DFT results

Q: What does r2SCAN+rVV10 give for monoclinic Cs₂Cd₃I₈ [Cm]?
A: The field gradient Vzz (Cs) is 5.72 ×10²¹ V/m², the field gradient's asymmetry (Cs) is 0.28, the quadrupole coupling size (Cs) is 0.475 MHz and the highest NQR line (Cs) is 0.101 MHz.

Task: estimate the r2SCAN+rVV10 result for CsAuSnSe3 [C2/m].
Answer: field gradient Vzz (Cs) 5.99 ×10²¹ V/m², field gradient's asymmetry (Cs) 0.06, quadrupole coupling size (Cs) 0.497 MHz, highest NQR line (Cs) 0.106 MHz, field gradient Vzz (Sn) 10.9 ×10²¹ V/m² and field gradient's asymmetry (Sn) 0.74

Q: What does r2SCAN give for rhombohedral BaCu₄Sb₂ [R3̄m]?
A: The field gradient Vzz (Ba) is -5.76 ×10²¹ V/m², the field gradient's asymmetry (Ba) is 0.00, the quadrupole coupling size (Ba) is 32.9 MHz, the highest NQR line (Ba) is 16.4 MHz, the field gradient Vzz (Sb) is -1.68 ×10²¹ V/m² and the field gradient's asymmetry (Sb) is 0.00.

Task: estimate the r2SCAN result for monoclinic Y₂Sc₄C₃Bi₃ [C2/c].
Answer: field gradient Vzz (Y) 0.83 ×10²¹ V/m² and field gradient's asymmetry (Y) 0.55

Q: What does r2SCAN give for hexagonal VRhGa [P6₃/mmc]?
A: The field gradient Vzz (Ga) is 2.32 ×10²¹ V/m², the field gradient's asymmetry (Ga) is 0.00, the quadrupole coupling size (Ga) is 9.58 MHz and the highest NQR line (Ga) is 4.79 MHz.

Q: What does r2SCAN give for orthorhombic ZrPd₂Cu [Pmmn]?
A: The field gradient Vzz (Zr) is 4.38 ×10²¹ V/m², the field gradient's asymmetry (Zr) is 0.02, the quadrupole coupling size (Zr) is 18.6 MHz, the highest NQR line (Zr) is 5.59 MHz, the field gradient Vzz (Pd) is -2.97 ×10²¹ V/m² and the field gradient's asymmetry (Pd) is 0.56.

Task: estimate the r2SCAN result for tetragonal RhPt₂Ag [P4/mmm].
Answer: field gradient Vzz (Rh) -3.16 ×10²¹ V/m², field gradient's asymmetry (Rh) 0.00, field gradient Vzz (Ag) -1.75 ×10²¹ V/m² and field gradient's asymmetry (Ag) 0.00

Q: What does r2SCAN give for triclinic Ti₄Ta₂Nb₅ [P1̄]?
A: The field gradient Vzz (Ta) is 3.10 ×10²¹ V/m², the field gradient's asymmetry (Ta) is 0.40, the quadrupole coupling size (Ta) is 238 MHz and the highest NQR line (Ta) is 50.1 MHz.

Q: What does r2SCAN give for Sc12Cu6Sn [Im-3]?
A: The field gradient Vzz (Sc) is -1.81 ×10²¹ V/m², the field gradient's asymmetry (Sc) is 0.08, the quadrupole coupling size (Sc) is 9.63 MHz, the highest NQR line (Sc) is 2.06 MHz, the field gradient Vzz (Cu) is 6.78 ×10²¹ V/m² and the field gradient's asymmetry (Cu) is 0.96.

Q: What does r2SCAN+rVV10 give for hexagonal InSnSb [P6₃mc]?
A: The field gradient Vzz (In) is -1.83 ×10²¹ V/m², the field gradient's asymmetry (In) is 0.00, the quadrupole coupling size (In) is 34.1 MHz, the highest NQR line (In) is 5.68 MHz, the field gradient Vzz (Sn) is -1.04 ×10²¹ V/m² and the field gradient's asymmetry (Sn) is 0.00.

Q: What does r2SCAN+rVV10 give for hexagonal Ca(SH)Br [P6₃mc]?
A: The field gradient Vzz (Ca) is 1.31 ×10²¹ V/m², the field gradient's asymmetry (Ca) is 0.00, the quadrupole coupling size (Ca) is 1.29 MHz, the highest NQR line (Ca) is 0.276 MHz, the field gradient Vzz (H) is 2.25 ×10²¹ V/m² and the field gradient's asymmetry (H) is 0.00.

Task: estimate the r2SCAN result for orthorhombic La₂Mg₄FePt [Amm2].
Answer: field gradient Vzz (Fe) 8.65 ×10²¹ V/m² and field gradient's asymmetry (Fe) 0.55